DFT results

Formula; Space group; Case; Theory; Result
CuYbSb2 (101); P4/nmm; 11.7 Å thick film; HISS; D(E) averaged from about 0.2 eV below to about 0.2 eV above EF 0.323 states/eV per atom
AlV8 (110); I4/mmm; 6.3 Å thick film; GGA-PBEsol; workfunction 4.84 eV